| Formula | Case | Theory | Remark | Result |
|---|---|---|---|---|
| interstitial H near the interfaces of ZrO2 over SiO2 on Si(001) | interface 2, first SiO2/ZrO2 contact, site 0.7 Å inside a-SiO2, coordinated by 1 O at q = +1, by 1 Si at q = -1 | HISS | one site in one model; shallow levels aren't counted; includes a wider rearrangement of the stack; its depth differs with its charge | ground-state charge state in the p-type limit (E_F at the Si VBM) 1 e; thermodynamically stable charge state for E_F at the Si CBM -1 e |
| pristine Ta-terminated θ-TaN (0001) surface | ordered monolayer of the thiol C12H26S (R-SH → RS* + ½ H2, R = dodecyl), 5.38 molecules per square nanometre, with 2 in the computational cell | optB88-vdW on rev-vdW-DF2 geometries | this kind of calculation missed its lab check; such changes were mostly too negative; noisy by about 0.05 eV | ΔΦ -2.52 eV |
| rutile germanium oxide | silicon substituting for germanium paired with arsenic substituting for germanium, charge +1, atom: O with 1 As at 1.84 Å, 1 Ge at 1.92 Å and 1 Si at 1.93 Å, 1.8 Å from the defect | HSE06 ΔSCF on r2SCAN geometries | such values missed their lab check | O 1s core-level shift relative to the perfect crystal 0.67 eV |
| on-surface decomposition of Al(CH3CH(CH2)CH3)2Cl* to Al(CH3CH(CH2)CH3)2* and Cl* on Al/Cu-terminated η2-CuAl(001) (b < c < a convention) | - | optB88-vdW//rev-vdW-DF2 | the same calculation in rev-vdW-DF2 missed its lab check | activation energy from the adsorbed reactant 0.49 eV; E_TS − E(gas-phase reactant) -1.64 eV |
| aluminum nitride (AlN) | iron substituting for aluminum, charge 0, spin 5/2, about C3v symmetry, nucleus: Al with 4 N at 1.89 to 1.90 Å, 4.97 Å from the atom with the most spin | hybrid DFT (HSE06) | the isotropic part lacks core polarization | principal ²⁷Al hyperfine coupling of smallest magnitude 0.07 MHz; principal ²⁷Al hyperfine coupling of second-largest magnitude 0.07 MHz; ²⁷Al principal hyperfine constant A_ii (largest in magnitude) 0.66 MHz |
| bare Al(111) surface | ordered monolayer of the alkyne C12H5F17 (R-C≡CH → RCC* + ½ H2, R = 1H,1H,2H,2H-perfluorodecyl), 3.63 molecules per square nanometre, with 1 in the computational cell | optB88-vdW on rev-vdW-DF2 geometries | this kind of calculation missed its lab check; such changes were mostly too negative; noisy by about 0.05 eV; a thicker slab binds a little more weakly | ΔΦ 0.54 eV |
| clean Rh(111) surface | F atom (in F5W; bonded to W, and to Rh of the surface; one of 2 alike) of the adsorbed product of the step WF6 → WF5* + F*, adsorption density 1.01 nm⁻² | r2SCAN ΔSCF on r2SCAN+rVV10 geometries | not checked against measurements; the product may have lower forms | F 1s binding energy shift relative to F bonded to W in gas-phase WF6 (work function of the adsorbate-free surface added) -4.22 eV; F 1s BE shift, initial-state part (adsorbate-free surface WF added, reference: F bonded to W in gas-phase WF6) -1.34 eV; F 1s BE shift due to final-state effects, referenced to F bound to W in WF6 vapor (WF of the adsorbate-free surface added to the BE) -2.88 eV |
| zinc-blende ZnS | vacancy on the zinc sublattice paired with aluminum substituting for zinc, charge -1, Cs symmetry, local vibrational mode: the 4th highest of 5 found about its light atoms, mostly of atoms other than the defect's Al, in a phonon gap | DFT (r2SCAN) | the defect has a further local mode, which wasn't calculated | fraction of the mode's kinetic energy on one S atom 2.21 Å from the defect Al atom 0.35; mode kinetic energy fraction on the larger contributor of 2 nearby Zn atoms 0.12; mode kinetic energy fraction on the smaller contributor of 2 nearby Zn atoms 0.12; KE(S)/KE(mode) for S at 2.29 Å from defect Al (higher ratio of 2 such atoms) 0.10; proportion of the vibrational mode's kinetic energy carried by an S neighbour 2.29 Å away from the Al of the defect (lesser share of 2 such neighbours) 0.10; kinetic energy distribution (KED) fraction for the Al atom in the defect 0.04 |
| reactant complex of the gas-phase insertion TaH3Cp2 + SiHCl → TaH2(SiH2Cl)Cp2 | spin singlet | ωB97X-D3(BJ) | - | distance between the Ta and H atoms whose bond is broken in the reaction 1.83 Å; Mayer bond index of the Ta-H bond that the reaction cleaves 0.51; d(Ta–Si) for the bond formed by the reaction 3.40 Å; Mayer bond order for the tantalum–silicon bond established in the course of the reaction 0.26; d(Si–H) for the bond formed by the reaction 1.66 Å; Mayer bond order for the silicon–hydrogen bond established in the course of the reaction 0.42 |
| solid Yb(C2H12B2N)2(thf)2 (C2H12B2N has SMILES [BH3-][N+]([BH3-])(C)C) | molecular solid crystallizing in P21/c, primitive cell containing 4 formula units | rev-vdW-DF2 | this method missed its lab check on differences between like compounds; the crystal's bond lengths may be wrong, to judge by measurements; this functional's sublimation energies depend on the pseudopotentials | electronic sublimation energy (no vibrational corrections) 150.7 kJ mol⁻¹; enthalpy of sublimation at 298 K, estimated as the static sublimation energy minus 2RT 145.7 kJ mol⁻¹; intermolecular cohesive energy (molecules fixed in their crystal conformation) 161.2 kJ mol⁻¹; molecular relaxation energy (gas-phase minimum minus isolated molecule at its crystal geometry) -10.5 kJ mol⁻¹ |
| pseudomorphic Al0.25Ga0.75N on GaN(0001) | Al atom (bonded to 4 N at 1.84 to 2.21 Å; 2.7 Å from the defect's centre; 3.4 Å into the Al0.25Ga0.75N from the interface at the Ga face (0001) of GaN) at an N vacancy (charge +3; 6.1 Å into the Al0.25Ga0.75N from the interface at the Ga face (0001) of GaN) in a stack | hybrid DFT (HSE06) | one small model of the interface; the alloy is an ordered stand-in | q_IAO(Al) in the ground state 1.11 e |
| the reaction HCOOH* → COOH* + H* on Ru(0001) precovered with 0.6 cymene per nm² | 1.59 nm² cell, cymene: p-cymene | RPBE//rev-vdW-DF2 | the clean surface's cell may differ in width | change in apparent activation energy relative to the clean surface, both measured from the gas phase 0.03 eV |